We ran ωB97X-D3(BJ) on the gas-phase ligand exchange Hf(N(CH3)2)3Cp + Al(CH3)3 → Hf(N(CH3)2)2(CH3)Cp + Al(N(CH3)2)(CH3)2 and found that its entropy of activation at 298 K and 1 bar from the separated reactants, singlet pathway is -212.7 J/(mol K) and its zero-point contribution to the transition-state enthalpy relative to the separated reactants, singlet path is 9.5 kJ mol⁻¹.

When the gas-phase silylation Rh(EtCp)(cod) + SiH4 → Rh(SiH3)(cod) + EtCpH (EtCpH: 1-ethylcyclopentadiene, cod: 1,5-cyclooctadiene) is calculated with ωB97X-D3(BJ), the relative entropy ΔS of the singlet TS in step 2 of 2 at 298 K and 1 bar (separated reactants as zero) is -137.2 J/(mol K) and the zero-point part of the activation enthalpy with respect to the separated reactants in step 2 of the 2-step singlet mechanism is 0.6 kJ mol⁻¹.

When the gas-phase formation of ReClF5 and Al(CH3)2F from ReF6 and Al(CH3)2Cl via ligand exchange is calculated with ωB97X-D3(BJ), the transition-state entropy at 298 K and 1 bar (relative to the separated reactants, doublet path, step 1 of 2) is -185.7 J/(mol K) and the zero-point contribution to the transition-state enthalpy (relative to the separated reactants, doublet path, step 1 of 2) is 8.2 kJ/mol.

When the gas-phase formation of RuOF3I and AlFI2 from RuOF4 and AlI3 via ligand exchange is calculated with ωB97X-D3(BJ), the relative entropy ΔS of the singlet TS in step 2 of 2 at 298 K and 1 bar (separated reactants as zero) is -180.3 J/(mol K) and the zero-point part of the activation enthalpy with respect to the separated reactants in step 2 of the 2-step singlet mechanism is 1.5 kJ mol⁻¹.

We ran ωB97X-D3(BJ) on the gas-phase oxygen transfer RhH(PF3)3 + N2O → RhH(O)(PF3)3 + N2 and found that its entropy of the transition state of step 2 in the 2-step triplet path relative to the isolated reactants at 298 K and 1 bar is -129.8 J/(mol K) and its ZPE(TS) − ZPE(reactants), triplet path, step 2 of 2, reactants at infinite separation is -6.6 kJ mol⁻¹.